crystal	symmetry	case	functional	midgap formation energy [eV]
Sr(NO3)2	Pa-3	Cl_O, μ_i fixed by the host's decomposition phases	r2SCAN with HSE06 band edges	3.35